Calculated properties

Crystal & Symmetry & Method & Energy of mixing ΔE$_{mix}$ (reference states: Ta$_{3}$Ge and Ta$_{3}$Ga, both in space group Pm$\bar{3}$n) [meV atom⁻¹] \\
\hline
tantalum gallium germanide (Ta$_{12}$GaGe$_{3}$) & Fm$\bar{3}$ & PBE & 0.908 \\